| compound | case | theory | remark | result |
|---|---|---|---|---|
| *SiH2F2 → *SiHF2 + *H on the Si/Ti-terminated Ti5Si3(0001) facet | - | rev-vdW-DF2 | this method missed its lab check; the program warned about an electronic state | reaction barrier measured from the adsorbed reactant 0.78 eV; transition-state energy referenced to the vapor-phase reactant -1.57 eV |
| splitting of surface-bound AlI3 into adsorbed AlI2 and one iodine adatom on the aluminum-terminated (110) face of Al3Ti precovered with 17.9 titanium atoms per square nanometer | supercell area of 1.4 nm² | RPBE//rev-vdW-DF2 | the surface itself rearranges; the program warned about an electronic state; an adsorbate has partly split; it may split as it lands; the saddle is mainly another motion than the bond's breaking; further bonds break past the saddle | reaction barrier measured from the adsorbed reactant 0.06 eV |
| reaction Ir(MeCp)(chd)* → Ir(chd)* + (MeCp)* on Ir(211) precovered with 7.7 O per nm² | 1.82 nm² cell, chd: 1,3-cyclohexadiene | optB88-vdW//rev-vdW-DF2 | the same calculation in rev-vdW-DF2 missed its lab check on clean surfaces' barriers; an adsorbate's ring lies on the surface, and has nearly left its metal; an adsorbed state may be short-lived | reaction barrier measured from the adsorbed reactant 0.01 eV |
| chlorine transfer from adsorbed SiBr3Cl to the Si-terminated (10-11) surface of hexagonal MoSi2 to form adsorbed SiBr3 | - | r2SCAN+rVV10//rev-vdW-DF2 | the same calculation in rev-vdW-DF2 missed its lab check; the surface itself rearranges | reaction barrier measured from the adsorbed reactant 1.00 eV; transition-state energy referenced to the vapor-phase reactant 0.46 eV |
| reaction Ru(dmpd)2* → Ru(CH3C(CH)CHC(CH2)CH3)(dmpd)* + H* on Ru(0001) precovered with 5.0 O per nm² | 1.59 nm² cell, dmpd: 2,4-dimethylpentadienyl | RPBE//rev-vdW-DF2 | the reactant is unbound in this method, so this means little | reaction barrier measured from the adsorbed reactant 0.45 eV |
| reaction SiH3N(CH3)2* → SiH2N(CH3)2* + H* on Si-terminated CoSi2(111) precovered with 2.7 Me-amd per nm² | 1.49 nm² cell, Me-amd: N,N'-dimethylacetamidinate | r2SCAN+rVV10//rev-vdW-DF2 | the same calculation in rev-vdW-DF2 missed its lab check on clean surfaces' barriers; an adsorbed state may be short-lived; the layer has a lower arrangement that the search missed | reaction barrier measured from the adsorbed reactant 0.62 eV |
| dissociation of adsorbed NH3 into adsorbed NH2 and H on Cl-precovered Rh(211) (5.6 Cl atoms per nm²) | supercell area of 1.07 nm² | optB88-vdW//rev-vdW-DF2 | the same calculation in rev-vdW-DF2 missed its lab check on clean surfaces' barriers; the barrier may be too high, as the path starts above the reactants' lowest state; the layer rearranges into a higher form than its reference, and a lower one may exist | reaction barrier measured from the adsorbed reactant 1.75 eV; reverse activation barrier from the separately adsorbed products 1.06 eV; coverage-induced shift of the transition-state energy from its clean-surface value, both relative to the gas phase 0.60 eV |
| bond scission AlI3* → AlI2* + I* on Al/Ni-terminated NiAl(110) bearing 2.4 coadsorbed dimethylaminopropoxide (dmap) per nm² | 1.64 nm² cell, dmap: 1-dimethylamino-2-propoxide | r2SCAN+rVV10//rev-vdW-DF2 | the same calculation in rev-vdW-DF2 missed its lab check on clean surfaces' barriers; it may split as it lands; the layer has a lower arrangement that the search missed; the saddle has no imaginary mode on a rigid slab | reaction barrier measured from the adsorbed reactant 0.44 eV |
| decomposition of SiH4* to SiH3* + H* over Ni/Si-terminated NiSi(111) in the presence of preadsorbed atomic chlorine (6.9 atoms/nm²) | supercell area of 1.16 nm² | r2SCAN+rVV10//rev-vdW-DF2 | the same calculation in rev-vdW-DF2 missed its lab check on clean surfaces' barriers | reaction barrier measured from the adsorbed reactant 0.38 eV |
| reaction SiCl* → Cl* + Si* on Ru/Si-terminated CsCl-type RuSi(110) precovered with 6.2 P per nm² | supercell area of 0.97 nm² | rev-vdW-DF2 | this method missed its lab check on clean surfaces' barriers; the barrier may be too high, as the path starts above the reactants' lowest state; the surface itself rearranges | reaction barrier measured from the adsorbed reactant 0.71 eV; coverage-induced shift of the transition-state energy from its clean-surface value, both relative to the gas phase 0.31 eV |
| dissociation of adsorbed SiHCl3 into adsorbed SiHCl2 and adsorbed Cl on Ni-terminated δ-Ni2Si(100), axes ordered b < a < c, at a CH2CHCH2 precoverage of 2.9 nm⁻² | supercell area of 1.05 nm² | optB88-vdW//rev-vdW-DF2 | the same calculation in rev-vdW-DF2 missed its lab check on clean surfaces' barriers; the layer rearranges into a higher form than its reference, and a lower one may exist; a pose with a barely broken bond is lower; an adsorbed state may be short-lived; the barrier may be too high, as the path starts above the reactants' lowest state | reaction barrier measured from the adsorbed reactant 0.51 eV |
| PF2O* dissociation to PFO* + F* at the (0001) surface of cobalt | - | optB88-vdW//rev-vdW-DF2 | the same calculation in rev-vdW-DF2 missed its lab check | reaction barrier measured from the adsorbed reactant 0.96 eV |